{"formula": "Al2PAs", "sg": "P-4m2", "xc": "HSE06@PBE", "computed VBM–CBM gap [eV]": 1.91}
{"formula": "B1 strontium telluride", "xc": "PET-OMAD-S (machine-learned potential)", "atomic volume [A^3/atom]": 36.1}